## cubic CaSiO3 perovskite (Pm-3m), -1.5% uniaxial strain along [001]
r²SCAN results
calculated minimum direct band gap: 5.964 eV

## Li₃TaSe₄ (I-42m)
HSEsol results
calculated minimum direct band gap: 3.362 eV

## semseyite (Pb₉Sb₈S₂₁), +1.12% shear strain between [100] and [010]
GGA-PBEsol results
calculated minimum direct band gap: 1.292 eV
experiment: unstrained Pb9Sb8S21 (semseyite, C2/c): band gap 1.5 eV

## Pb₂ZnS₂Se (Cmc2₁), -1.5% biaxial strain in the (001) plane
N12-SX results
calculated minimum direct band gap: 2.323 eV

## Zn₈S₆TeSe (Pm)
HSE results
calculated minimum direct band gap: 1.738 eV

## C₆H₂Br₂N₂O (P2₁2₁2₁)
HSE06+D3(BJ) results
calculated minimum direct band gap: 2.860 eV

## CsK2InBr4 (I4/mmm), at 1 GPa
r²SCAN results
calculated minimum direct band gap: 2.795 eV

## Sr₅CaO₆ (C2/m), -3% biaxial strain in the (010) plane, other dimensions held
HSE results
calculated minimum direct band gap: 4.825 eV
strain-induced change in total energy: 24.16 meV/atom
mean in-plane stress (negative in compression): -8.049 GPa